Simulation summary

Crystal  Space group  Theory  Largest local magnetic moment (spin contribution) [μ_B]  Maximum magnitude of the site-projected orbital moment [μ_B]
BaMnSO  P21/m  PBEsol+SOC  3.944  0.003